NbMn4In (F-43m) by LDA (remark: doubtful) => ΔEf -0.05 eV per atom
ScSnSbTe4 (R3m) by optB88-vdW => hole eff. mass (directional harmonic avg.) 0.315 m₀